Calculated properties

[HSE06] α-gadolinium sesquisulfide: ε_∞ = 6.88, refr. index = 2.62, refractive index anisotropy (Δn) = 0.036, reflectance R (hν < E_g) = 0.201, α_e = 17.6 Å³ per formula unit
[r2SCAN] La4O4Se2S (Amm2), at 600 K: median phonon MFP for thermal transport = 6.0 nm, median group velocity of heat-carrying phonons = 2.2 km s⁻¹, median τ_ph (heat carriers) = 3.3 ps
[r2SCAN+rVV10] Ge2SeS (R3m), at 300 K: third-order force as a percentage of the second-order force for classical thermal displacements = 17, four-phonon percentage of the total scattering rate of heat-carrying phonons = 16, tunnelling contribution as a percentage of thermal conductivity = 6
[r2SCAN] NdRh3C (Pm-3m): relative increase in electrical resistivity with temperature at 300 K = 0.38 % per K, resistivity ρ at T = 77 K = 3.7 micro-ohm cm, ρ_wire (8 nm, 300 K, best of three axes) = 120 micro-ohm cm, current-weighted carrier mean free path ℓ (300 K) = 32 nm, Drude scattering time τ at 300 K = 30 fs, electronic thermal conductivity from the Wiedemann–Franz law at 300 K = 31 W/m-K
[HSE06+SOC] calcium hexaboride (Pm-3m), electrons: thermopower at 900 K for a doping level of 1e+18 cm⁻³ = -18 μV K⁻¹, thermopower at 900 K for a doping level of 1e+19 cm⁻³ = -164 μV K⁻¹, thermopower at 900 K for a doping level of 1e+20 cm⁻³ = -180 μV K⁻¹
[r2SCAN] Sc5GeS5 (C2/m): nearest-neighbour bond length d(Sc–S) = 2.56 Å, nearest-neighbour bond length d(Sc–Ge) = 2.63 Å
[r2SCAN] SmIr2Si2 (I4/mmm): average linear thermal expansivity at T = 300 K = 7.0 ppm/K, mean coefficient of linear thermal expansion from 300 to 1000 K = 7.5 ppm/K, fully quasi-harmonic thermal expansion coefficient at 300 K = 7.3 ppm/K, thermodynamic Gruneisen parameter (300 K) = 1.67, thermal pressure coefficient at 300 K = 3.7 MPa/K, ΔV_ZP/V_static = 0.35 % of volume
[r2SCAN] ScGaO3 (C2/c): scandium phonon band centre = 283 cm-1, gallium phonon band centre = 250 cm-1, oxygen phonon band centre = 460 cm-1